rhombohedral divanadium trioxide, (11-20) biaxial strain, ε = +0.5% | MS-B86bl | calculated band gap 0.00 eV [experimental value: unstrained V2O3 (monoclinic, C2/c): optical gap 0.66 eV (low-temperature insulating phase)]
rhombohedral CrNbO3 (space group R-3c) | LDA (remark: doubtful: it includes the strain energy of another functional's geometry) | formation energy -2.28 eV per atom
tetragonal In2BiP (space group P-4m2) | PBEsol | shear modulus (Hill average) 17.83 GPa | Young's modulus (Hill average) 47.53 GPa | elastic constant C11 75.79 GPa | elastic constant C12 28.74 GPa | elastic constant C13 37.74 GPa | elastic constant C33 66.93 GPa
Zr2Sn3Se10 (space group C2/m), -1.6% uniaxial strain along [010] | rSCAN | calculated band gap 0.57 eV